When Cl dopant at the fcc-Cu Σ27[1-10](115) STGB (one solute atom per 1.00 nm²) is calculated with DFT-r2SCAN (remark: not checked against measurements), the E_seg^FS (substitutional site in bulk Cu → most stable site on either fracture surface, negative = bound) is -4.16 eV.